When BaVO2H [P4/mmm] is calculated with PBEsol, the lowest optical phonon at the zone centre (negative if imaginary) is 165.1 cm⁻¹.
We ran PBEsol on anti-rutile Ti₂N (under uniaxial strain of +1.5% in the [110] direction, other dimensions fixed) and found that its lowest optical phonon at the zone centre (negative if imaginary) is 78.38 cm⁻¹.
When MnFe₂Ga [No. 225] (keeping the MnFe₂Si lattice) is calculated with r2SCAN (remark: doubtful), the lowest optical phonon at the zone centre (negative if imaginary) is 205.7 cm⁻¹.
When In₅N₂As₂Sb [No. 160] is calculated with PBEsol, the lowest optical phonon at the zone centre (negative if imaginary) is 22.60 cm⁻¹.
We ran PET-OMat-S (machine-learned potential) on LiHfIrPb [F-43m] and found that its lowest optical phonon at the zone centre (negative if imaginary) is 127.5 cm⁻¹.
When HfPtAu₂ [No. 123] is calculated with BEEF-vdW, the lowest optical phonon at the zone centre (negative if imaginary) is 30.34 cm⁻¹.
When Ti₅VNiPd [No. 25] (+4.5% biaxial strain in (100), no Poisson relaxation) is calculated with r2SCAN, the lowest optical phonon at the zone centre (negative if imaginary) is 117.8 cm⁻¹.
When Al₄C₂SSe [No. 82] is calculated with PET-OMAD-S (machine-learned potential), the lowest optical phonon at the zone centre (negative if imaginary) is 157.2 cm⁻¹.
When In₂Ga₂AsSb₃ [No. 25] (biaxial ε_∥ = -1%, (100) plane) is calculated with PBEsol, the lowest optical phonon at the zone centre (negative if imaginary) is 36.32 cm⁻¹.
When Y₂S₃ [No. 12] (keeping the Sc₂S₃ lattice) is calculated with PBEsol, the lowest optical phonon at the zone centre (negative if imaginary) is 98.83 cm⁻¹.
When HfTi₃Ge₂ [No. 107] is calculated with r2SCAN, the lowest optical phonon at the zone centre (negative if imaginary) is 106.2 cm⁻¹.
We ran PET-OMAD-S (machine-learned potential) on ScBiO4 [Cmmm] and found that its lowest optical phonon at the zone centre (negative if imaginary) is 80.16 cm⁻¹, its mean lattice thermal conductivity at 300 K is 18.70 W/(m K) and its mean lattice thermal conductivity at 300 K with a single isotope of each element is 18.71 W/(m K).
When Mg₂NiZn₃ [No. 166] is calculated with PET-OMat-S (machine-learned potential), the lowest optical phonon at the zone centre (negative if imaginary) is 91.10 cm⁻¹.
When Ti₃AuN [No. 221] (biaxial ε_∥ = +3%, (001) plane) is calculated with HISS (remark: doubtful: the cells may be in different spin or electronic states, so their differences needn't come from the stated change), the lowest optical phonon at the zone centre (negative if imaginary) is 128.6 cm⁻¹.
We ran PBEsol on InGa3NSb3 [Cm] and found that its lowest optical phonon at the zone centre (negative if imaginary) is -81.06 cm⁻¹.
When RbFeO₆Cl [No. 149] is calculated with PBE0, the lowest optical phonon at the zone centre (negative if imaginary) is 69.30 cm⁻¹.
When MgHgTe₂ [No. 115] is calculated with vdW-DF-cx, the lowest optical phonon at the zone centre (negative if imaginary) is 23.85 cm⁻¹.
We ran HSE06 on KNaSbH [No. 156] and found that its lowest optical phonon at the zone centre (negative if imaginary) is 51.64 cm⁻¹.
When InSbSeTe₂ [No. 12] (keeping the BiSbSeTe₂ lattice) is calculated with r2SCAN+D3(BJ), the lowest optical phonon at the zone centre (negative if imaginary) is 36.26 cm⁻¹.
When Ti₂AgAl₃ [No. 65] (biaxial ε_∥ = +1.5%, (010) plane) is calculated with r2SCAN, the lowest optical phonon at the zone centre (negative if imaginary) is 111.6 cm⁻¹.
We ran PBEsol on BaSrBiF [No. 129] (keeping the BaCaBiF lattice) and found that its lowest optical phonon at the zone centre (negative if imaginary) is 46.23 cm⁻¹.
We ran HSE06 on Al₃BNP₃ [No. 8] and found that its lowest optical phonon at the zone centre (negative if imaginary) is 116.2 cm⁻¹.
We ran PBEsol on SrSiF₆ [No. 225] and found that its lowest optical phonon at the zone centre (negative if imaginary) is -27.66 cm⁻¹, its mean electronic relative permittivity is 1.805, its long-wavelength refractive index (mean over directions) is 1.343 and its birefringence (extraordinary less ordinary index) is 0.000.
In the lab, unstrained HfO2 (phase not stated) shows an electronic permittivity of 4 (from refractive index squared) and a refractive index of 1.95 (infrared). When ferroelectric orthorhombic HfO₂ (+3.6% shear deformation between [100] and [010]) is calculated with PBEsol, the lowest optical phonon at the zone centre (negative if imaginary) is 116.5 cm⁻¹, the mean electronic relative permittivity is 5.133 and the long-wavelength refractive index (mean over directions) is 2.266.